- Ag2MgCl2Br2 (space group Cmmm, #65): SevenNet-0+D3(BJ) (machine-learned potential) B_0 31 GPa
- K2BaTa2O7 (space group I4/mmm): SevenNet-0 (machine-learned potential) B_0 94 GPa
- Al2TeS4 (space group C2/m, #12), in the In2TeS4 lattice: PET-OMat-S+D3(BJ) (machine-learned potential) B_0 7 GPa
- L12 NiPt3 (space group Pm-3m): PET-OMat-S (machine-learned potential) B_0 224 GPa
- sodium lithium vanadium hydride Na2LiVH6 (space group Fm-3m, #225): DFT-PBEsol B_0 36 GPa
- Al5PAs3Sb (space group C222, #21), ordered, space group C2, 40% unlike pairs: MACE-MPA-0 (machine-learned potential) B_0 77 GPa
- V2Ta4C3N3 (space group P3m1): PET-OMat-S (machine-learned potential) B_0 315 GPa
- C6H6INO (space group P21): HSE06+D3(BJ) B_0 12 GPa
- lithium mercury thallium sulfide LiHg2TlS4 (space group I-42m, #121): SG4 B_0 44 GPa
- Ca4SbAsBr2 (space group I-4m2): DFT (r2SCAN) B_0 31 GPa
- strontium yttrium fluoride SrY2F8 (space group P4/mmm, #123): DFT (r2SCAN) B_0 73 GPa
- CdGaAsSe (space group R3m, #160), in the CdGaSbSe lattice: DFT-PBEsol B_0 32 GPa
- gold gallium germanide Au2GaGe2 (space group Cmc21, #36): DFT-PBEsol B_0 83 GPa
- MgHgZn2Se2S2 (space group Cm, #8): PET-OMat-S+D3(BJ) (machine-learned potential) B_0 58 GPa
- Au2AlGaSSe3 (space group P1, #1): DFT-PBEsol B_0 30 GPa
- intermetallic W2MoAl7Co (space group Cm, #8): DFT-PBEsol B_0 164 GPa
- intermetallic CoPt7 (space group Fm-3m, #225): SevenNet-0 (machine-learned potential) B_0 236 GPa
- Y2PdCu3Ga4 (space group P-4m2): DFT (r2SCAN) B_0 107 GPa
- Sr2BaAsPO8 (space group R3m, #160): MACE-MPA-0 (machine-learned potential) B_0 82 GPa
- titanium niobium gallium carbide TiNb5Ga2C2 (space group Amm2, #38): DFT (r2SCAN) B_0 199 GPa
- GaAl4N2As3 (space group I-4m2): MACE-MPA-0 (machine-learned potential) (remark: doubtful: it relaxed to a cell whose proportions differ from the given one's by over 8%) B_0 95 GPa
- BaFeSeO6 (space group P312), on the lattice of BaFeTeO6: DFT (r2SCAN) B_0 81 GPa
- palladium hafnium germanide Pd6HfGe4 (space group P-6m2, #187): PET-OMat-S (machine-learned potential) B_0 147 GPa
- strontium platinum tin germanide SrPtSn2Ge (space group I4mm, #107): PET-OMat-S (machine-learned potential) B_0 58 GPa